Formula & Space group & Functional & Result \\
\hline
GaAl6As5P2 & R3m & PET-MAD-S 1.6 (machine-learned potential) & elastic stiffness coefficient c$_{44}$ 36.54 GPa; Hill-averaged Poisson ratio 0.254; empirically predicted hardness H$_{V}$ 6.292 GPa; longitudinal wave speed c$_{L}$ in a polycrystal 5.948 km/s; aggregate shear-wave velocity V$_{S}$ 3.416 km/s; Debye temperature derived from elastic moduli 401.9 K \\
CdGa$_{4}$Sb$_{4}$Te & No. 160 & PET-OMAD-S (machine-learned potential) & elastic stiffness coefficient c$_{44}$ 20.63 GPa; Hill-averaged Poisson ratio 0.283; longitudinal wave speed c$_{L}$ in a polycrystal 3.693 km/s; aggregate shear-wave velocity V$_{S}$ 2.031 km/s; Debye temperature derived from elastic moduli 217.9 K \\
TaCo$_{2}$Ni & No. 123 & PET-OMat-S (machine-learned potential) & elastic stiffness coefficient c$_{44}$ 151.7 GPa; Hill-averaged Poisson ratio 0.278; longitudinal wave speed c$_{L}$ in a polycrystal 5.534 km/s; aggregate shear-wave velocity V$_{S}$ 3.070 km/s; Debye temperature derived from elastic moduli 443.3 K \\
Fe$_{8}$Co$_{2}$InSn & No. 139 & PET-OMat-S (machine-learned potential) & elastic stiffness coefficient c$_{44}$ 83.14 GPa; Hill-averaged Poisson ratio 0.239; longitudinal wave speed c$_{L}$ in a polycrystal 4.536 km/s; aggregate shear-wave velocity V$_{S}$ 2.658 km/s; Debye temperature derived from elastic moduli 374.4 K \\
NaLi$_{2}$P & No. 160 & MACE-MPA-0 (machine-learned potential) & elastic stiffness coefficient c$_{44}$ 10.18 GPa; Hill-averaged Poisson ratio 0.240; longitudinal wave speed c$_{L}$ in a polycrystal 6.355 km/s; aggregate shear-wave velocity V$_{S}$ 3.717 km/s; Debye temperature derived from elastic moduli 454.7 K \\
Ni2AuIn & P4/mmm & DFT-PBEsol & elastic stiffness coefficient c$_{44}$ 98.15 GPa; directionally averaged bare plasma frequency 3.532 eV; basal-plane Drude plasma energy ħω_p 3.151 eV; c-axis Drude plasma frequency 4.191 eV; direction-averaged ρλ 21.99 10⁻¹⁶ Ω m²; ρ$_{0λ}$ within the basal plane 25.96 10⁻¹⁶ Ω m² \\
Hf$_{2}$RuAu & No. 225 & DFT-PBEsol & elastic stiffness coefficient c$_{44}$ 57.14 GPa; Hill-averaged Poisson ratio 0.435 \\
SnGe$_{2}$SiO$_{8}$ & No. 81 & MACE-MPA-0 (machine-learned potential) & elastic stiffness coefficient c$_{44}$ 9.30 GPa; Hill-averaged Poisson ratio 0.276; longitudinal wave speed c$_{L}$ in a polycrystal 3.817 km/s; aggregate shear-wave velocity V$_{S}$ 2.125 km/s; Debye temperature derived from elastic moduli 269.1 K \\